Task: estimate the HSE06 result for a Sn_La center in hexagonal La₂O₃ (P3̄m1, No. 164) (charge 0, spin 1/2, about C3v symmetry, nucleus: La with 7 O at 2.35 to 2.71 Å, 3.63 Å from the atom with the most spin, mean of 3 alike) (remark: this charge is never the stable one; the isotropic part lacks core polarization).
Answer: isotropic ¹³⁹La hyperfine coupling a 9.88 MHz and axial ¹³⁹La hyperfine coupling b (A∥ = a + 2b) 0.59 MHz

Q: What does r2SCAN+rVV10 give for the etch step Cl2(g) → Cl (held as an anion, near the surface but with no covalent bond to it) + Cl (on a further Ge and a further Si), with the surface's Ge-Si parted (the first reaction of Cl2 near the Si-Ge back bond of (*Ge)2(*GeCl)SiCl) on Si0.5Ge0.5(100)-(2×1), with one Cl on each dimer atom (near the site: one Ge that starts bonded to Si at 2.38, Ge at 2.44, Ge at 2.44 and Ge at 2.45 Å, 1.22 nm² cell) (remark: one random arrangement of the alloy)?
A: The Cl-Cl distance at the transition state (a bond that the reaction breaks) is 2.10 Å.

Q: What does binary-encounter-Bethe (BEB) theory on G0W0 levels//ωB97X-D3(BJ) give for gaseous GaCl3(PH3) (name: trichloro(phosphine)gallium) (remark: not checked against measurements)?
A: The total electron-impact ionization cross section at 100 eV is 16.8 Å², the total electron-impact ionization cross section at 200 eV is 13.2 Å², the total electron-impact ionization cross section at 500 eV is 7.79 Å² and the total electron-impact ionization cross section at 1000 eV is 4.78 Å².

Task: estimate the DD-PBE0 on HSE06 geometries result for the (Hf_In + Zn_Ga) complex in InGaZnO₄ (P2/m, No. 10) (Ga and Zn ordered in rows, charge +1, spin 1/2, on the In site with 6 O at a mean 2.19 Å, about Cs symmetry, nucleus: O with 1 Ga at 1.95 Å and 3 In at 2.18 to 2.25 Å, 2.69 Å from the atom with the most spin).
Answer: isotropic ¹⁷O hyperfine coupling a -3.28 MHz, axial ¹⁷O hyperfine coupling b (A∥ = a + 2b) -6.27 MHz, quadrupole coupling eQVzz/h of ¹⁷O -1.66 MHz and net spin on the atom (in its Voronoi cell) 0.033 electrons

Q: What does CCSD(T)//ωB97X-D3(BJ) give for the gas-phase abstraction pathway from B(CH₃)₃ + O to B(CH₂)(CH₃)₂ + OH (remark: the same calculation in ωB97M-V missed its lab check on activation energies)?
A: The activation enthalpy at 298 K (from separated reactants, triplet path) is 25.1 kJ/mol.

Q: What does DD-PBE0 give for interstitial H in amorphous In-Ga-Zn oxide (In:Ga:Zn = 1:3:2) (168-atom sample no. 2, Fermi level at the conduction band minimum, against ½H2) (remark: a learned potential made the glass; not checked against measurements)?
A: The formation energy at the most stable site (charge -1, counting only the hydride at -1) is 0.06 eV.

Q: What does ωB97X-D3(BJ) give for gaseous Sc(NH2)(OiPr)2⁻ (doublet, anion of: amidodiisopropoxoscandium)?
A: The Hirshfeld charge on the Sc atom is 0.14 e, the Hirshfeld charge on the amido ligand is -0.35 e, the Hirshfeld charge on each isopropoxo ligand is -0.40 e, the Hirshfeld spin population on the Sc atom is 0.90, the Hirshfeld spin population on the amido ligand is 0.02 and the Hirshfeld spin population on each isopropoxo ligand is 0.04.

Task: estimate the r2SCAN+rVV10 result for the reaction Si-H + H2S → Si-SH + H2 of one molecule with one Si-H bond in hydrogenated amorphous silicon, with 10% H (modelled as H12Si108) (at one 1.49 Å bond picked for a low transition state, with the attacked Si bonded to 1 H and 3 Si, and the leaving H to 1 Si, in the product) (remark: a learned potential made the glass).
Answer: Bader charge of the attacked Si 0.56 e and Bader charge of the molecule's S -0.58 e